Q: What does r2SCAN with half a core hole give for an O atom (of a hydroxyl; neighbours Zn at 1.97 Å (which has 4 O), In at 2.12 Å (6 O); H at 0.971 Å; 0.97 Å from the defect) at interstitial H (charge +1; as a hydroxyl; nearest metals Zn at 2.4 Å, In at 2.7 Å, Zn at 2.9 Å, Ga at 3.0 Å and Zn at 3.0 Å) in amorphous InGaZnO₄ quenched at 3 K/ps (remark: such values missed their lab check; a learned potential made the glass; includes a lasting rearrangement of the glass)?
A: The shift in the O K-edge absorption threshold with respect to the same atom without the defect is 1.56 eV and the E_centroid(with defect) − E_centroid(without defect) for the same atom's O K-edge absorption is 1.22 eV.